crystal & case & functional & remark & result \\
\hline
low-density amorphous InGaZnO4 (5.24 g/cm³) & O atom (bonded to 1 In and 2 Ga; 3.43 Å from the defect) at an O vacancy holding two H (charge +2; as one H on metal and a hydroxyl; the missing O was bonded to 2 Ga and 1 Zn; nearest metals Ga at 1.8 Å, Zn at 2.0 Å, Ga at 2.7 Å, Zn at 3.1 Å and Zn at 3.6 Å) & LAK on r²SCAN geometries & such values missed their lab check; a learned potential made the glass & quadrupole coupling C_Q of ¹⁷O 5.21 MHz \\
a-In-Zn-O (cation ratio In:Zn = 1:5) & O atom (bonded to 1 In and 3 Zn; 3.80 Å from the defect) at an O vacancy holding two H (charge 0; as two H on metals; the missing O was bonded to 3 In; nearest metals In at 2.0 Å, In at 2.3 Å, In at 2.8 Å, Zn at 3.5 Å and Zn at 3.6 Å) & r2SCAN meta-GGA & such values missed their lab check; a learned potential made the glass & quadrupole coupling C_Q of ¹⁷O -2.27 MHz; field-gradient asymmetry η 0.83 \\
amorphous indium gallium zinc oxide with an atomic ratio of In:Ga:Zn = 3:1:2 & O atom (bonded to 2 In and 1 Zn at 1.94 to 2.20 Å), defect-free, quenched sample 3 & LAK on r²SCAN geometries & such values missed their lab check; a learned potential made the glass & quadrupole coupling C_Q of ¹⁷O 3.19 MHz \\
amorphous indium gallium zinc oxide with an atomic ratio of In:Ga:Zn = 2:1:3 & O atom (bonded to 1 In and 3 Zn at 1.89 to 2.23 Å), defect-free, quenched sample 1 & LAK on r²SCAN geometries & such values missed their lab check; a learned potential made the glass & quadrupole coupling C_Q of ¹⁷O -2.65 MHz \\
a-Ga-Zn-O (cation ratio Ga:Zn = 2:1) & O atom (bonded to 2 Ga and 2 Zn; 2.77 Å from the defect) at an O vacancy (charge 0; the missing O was bonded to 1 Ga and 2 Zn; nearest metals Zn at 1.3 Å, Ga at 1.8 Å, Zn at 2.8 Å, Ga at 3.0 Å and Zn at 3.1 Å) & LAK on r²SCAN geometries & such values missed their lab check; a learned potential made the glass; includes a lasting rearrangement of the glass & quadrupole coupling C_Q of ¹⁷O 3.44 MHz \\
amorphous indium gallium zinc oxide with an atomic ratio of In:Ga:Zn = 1:3:2 & O atom (bonded to 2 Ga and 1 Zn; 3.23 Å from the defect) at interstitial H (charge -1; as H on metal; nearest metals Zn at 1.6 Å, Ga at 1.8 Å, Zn at 2.8 Å, Zn at 2.9 Å and Ga at 2.9 Å) & HSE06 on r²SCAN geometries & such values missed their lab check; a learned potential made the glass; usually not the lowest form at this charge & quadrupole coupling C_Q of ¹⁷O 5.10 MHz \\
a-In-Zn-O (cation ratio In:Zn = 1:1) & O atom (bonded to 4 In; 3.31 Å from the defect) at interstitial H (charge -1; as a hydroxyl; nearest metals Zn at 2.5 Å, Zn at 2.6 Å, Zn at 2.7 Å, In at 2.8 Å and Zn at 3.0 Å) & r2SCAN meta-GGA & such values missed their lab check; a learned potential made the glass; it may ionize in a larger cell; metals trap two of the electrons, and in HSE06 such forms are almost never as stable as charge +1; includes a lasting rearrangement of the glass & quadrupole coupling C_Q of ¹⁷O 2.25 MHz; field-gradient asymmetry η 0.44 \\
amorphous indium gallium zinc oxide with an atomic ratio of In:Ga:Zn = 10:1:1 & O atom (bonded to 3 In; to 4 In without the defect; 2.93 Å from the defect) at an O vacancy holding one H (charge +1; as H on metal; the missing O was bonded to 3 In; nearest metals In at 2.0 Å, In at 2.3 Å, In at 2.4 Å, In at 3.1 Å and In at 3.6 Å) & LAK on r²SCAN geometries & such values missed their lab check; a learned potential made the glass & quadrupole coupling C_Q of ¹⁷O 2.56 MHz \\
amorphous indium gallium zinc oxide with an atomic ratio of In:Ga:Zn = 4:2:3 & O atom (bonded to 2 In and 1 Ga; 2.88 Å from the defect) at an O vacancy holding one H (charge -1; as H on metal; the missing O was bonded to 3 In; nearest metals In at 1.4 Å, In at 2.1 Å, In at 2.3 Å, Zn at 2.9 Å and Zn at 3.3 Å) & LAK on r²SCAN geometries & such values missed their lab check; a learned potential made the glass; it may ionize in a larger cell; metals trap two of the electrons, and in HSE06 such forms are almost never as stable as charge +1 & quadrupole coupling C_Q of ¹⁷O 3.13 MHz \\
amorphous indium gallium zinc oxide with an atomic ratio of In:Ga:Zn = 4:1:1 & O atom (bonded to 4 In; 3.44 Å from the defect) at an O vacancy holding one H (charge -1; as H on metal; the missing O was bonded to 1 In and 2 Ga; nearest metals Zn at 1.7 Å, In at 1.8 Å, In at 2.3 Å, In at 2.4 Å and Ga at 3.5 Å) & HSE06 on r²SCAN geometries & such values missed their lab check; a learned potential made the glass; metals trap two of the electrons, and in HSE06 such forms are almost never as stable as charge +1 & quadrupole coupling C_Q of ¹⁷O 0.81 MHz \\
amorphous indium gallium zinc oxide with an atomic ratio of In:Ga:Zn = 1:2:1 & O atom (bonded to 2 In and 1 Ga at 1.83 to 2.20 Å), defect-free, quenched sample 3 & LAK on r²SCAN geometries & such values missed their lab check; a learned potential made the glass & quadrupole coupling C_Q of ¹⁷O 3.93 MHz \\
a-In-Ga-O (cation ratio In:Ga = 1:1) & O atom (bonded to 2 In and 1 Ga at 1.83 to 2.17 Å), defect-free, quenched sample 3 & r2SCAN meta-GGA & such values missed their lab check; a learned potential made the glass & quadrupole coupling C_Q of ¹⁷O 4.84 MHz; field-gradient asymmetry η 0.86 \\
amorphous indium gallium zinc oxide with an atomic ratio of In:Ga:Zn = 5:1:6 & O atom (bonded to 4 Zn; 3.49 Å from the defect) at an O vacancy (charge 0; the missing O was bonded to 2 In and 2 Zn; nearest metals Zn at 2.1 Å, In at 2.3 Å, Zn at 2.3 Å, In at 2.5 Å and Zn at 2.9 Å) & HSE06 on r²SCAN geometries & such values missed their lab check; a learned potential made the glass; it may ionize in a larger cell & quadrupole coupling C_Q of ¹⁷O -3.51 MHz \\